Computed values

[GGA-PBEsol] trigonal RbNaPb₂Bi₂ in P3m1: ΔH_f = -0.2 eV atom⁻¹
[r2SCAN+D3(BJ)] rhombohedral As₄Te₃ in R-3m: calculated bandgap = 0.0 eV
[MACE-MPA-0 (machine-learned potential)] orthorhombic TaIr₂Co in Amm2: G_VRH = 143.8 GPa, Young's modulus E in the Hill approximation = 374.9 GPa, ν_H = 0.304, longitudinal acoustic velocity (polycrystalline average) = 5.290 km/s, aggregate shear-wave velocity V_S = 2.807 km/s, θ_D from elastic constants = 385.6 K
[BLYP] cubic Rh₇Li in Fm-3m: N(E) within ~0.2 eV of E_F = 1.319 states/eV per atom
[r²SCAN] Sc3Ni2Hg in P4/mmm: lattice constant a = 3.215 Å, cell length c = 10.15 Å, calculated density = 7.170 g cm⁻³, mean NN distance = 2.783 Å
[r²SCAN] rhombohedral MnRu₂Ga in R-3m, (10-10)-plane biaxial strain: +1.5%, cell clamped out of plane: mean NN distance = 2.586 Å, minimum first-shell distance around Ga = 2.586 Å, distance from gallium to the furthest atom in its first coordination sphere = 2.614 Å
[HSE] tetragonal Mg₂CdZnTe₄ in I-42m: V/N = 33 Å³ per atom
[HSE] orthorhombic Cd₅S₃Se₂ in Immm, +2.25% shear, axes [001] and [100]: calculated bandgap = 0.6 eV